DFT results

PW91 predicts that ZrTiSi2O8 (P-4m2) has an energy of mixing from TiSiO4 and ZrSiO4 in the F-43m structure of 4.295 meV/atom.